Computed values

formula; case; functional; remark; lg θeq for molecular adsorption at 400 °C, with no reactions considered
amorphous SiO2 surface with an OH density of 4.1 nm⁻²; "MoCl5 adsorbed on a full inhibitor layer of trimethoxy(propyl)silane (bound by Si(nPr)(OMe)3 + H* → SiC5H13O2* + CH4O; 2.8 per nm²), less one molecule per cell,, 1.45 nm² surface unit cell, gas-phase pressure of 10 Pa"; transition-state theory on HSE06-D3(BJ)//r2SCAN+rVV10; "not checked against measurements; one patch of a glass that a learned potential made; the slab has a lower form; with estimated vibrations"; -5.1